Calculated properties

- Mg<sub>2</sub>CdZn<sub>4</sub>O<sub>7</sub> [R3m], under uniaxial strain of -4.5% in the [0001] direction, other dimensions fixed: GGA-PBEsol conduction-band effective mass 0.16 m_0